regular Si-O bond near the interface of amorphous SiO2 on β-Ga2O3(-201), 1.7 Å into the amorphous SiO2 from interface 1, total charge 0, reaction: Si-O + HF → Si-F + H-O
functional: r2SCAN+rVV10
remark: one path at one site in one model; the bonds that change differ from those named; an end point may not be fully relaxed; the top is that of the reactants' approach, before the bond breaks; not checked against measurements
energy of the transition state relative to the neutral site alone and HF in the gas: 0.54 eV

non-defect Si-O bond near the interface of a-SiO2 covered by a-La2O3, 2.7 Å into the amorphous SiO2 from interface 1, total charge 0, reaction: among the atoms of Si-O + HF, a step that breaks La-F, La-O, La-O, La-O, La-F, O-Si and O-H and forms La-O, La-O, La-O, La-O, La-H, O-H and Si-F
functional: r2SCAN
remark: one path at one site in one model; a more direct path may be much lower; may include a change elsewhere in the stack; the top is that of the reactants' approach, before the bond breaks; not checked against measurements
energy of the transition state relative to the neutral site alone and HF in the gas: -0.49 eV